Computed values

With HSE06, we obtain for a near-interface Si dangling bond backed by three Si, SiO₂ on Si(001) (0.7 Å into the Si from interface 2, total charge +1, reaction: Si-H + H on an anion → bare Si + H2) (remark: one path at one site in one model; an end point may not be fully relaxed; this method missed its lab check) a barrier height for the reverse reaction of 0.31 eV. With r²SCAN+rVV10, we obtain for an N dangling bond (backed by three Ga) near the interface of Si3N4 on the polar faces of GaN (0.9 Å into the GaN from interface 2, the N face, (000-1), of GaN against Si3N4, total charge 0, reaction: N• + H2 → N-H + H) (remark: one path at one site in one model; the released atom ends up bonded, not free; not checked against measurements) a barrier height for the reverse reaction of 1.08 eV. With HISS, we obtain for N-vacancy defect near the interface between Si₃N₄ and Si(001) (2.1 Å into the amorphous Si3N4 from interface 1, total charge +2, reaction: H in the N vacancy → the vacancy + H on a nearby anion) (remark: one path at one site in one model; more than one step, with one saddle converged; the products have a lower arrangement; not checked against measurements) a barrier height for the reverse reaction of 1.02 eV. With r²SCAN+rVV10, we obtain for the etch step (*Si)2(*SiH)SiF + HF(g) + HF(g) → (*Si)2SiF2 + *SiH2 + HF(g) (HF breaking the Si-Si dimer bond, with a second HF as the proton's relay) on Si(100)-(2×1) slab fully H-capped at the dimers, one H per dimer atom (surface unit cell of 1.18 nm²) (remark: this method missed its lab check on barriers; other bonds change too) a backward barrier from the adsorbed product state of 0.57 eV.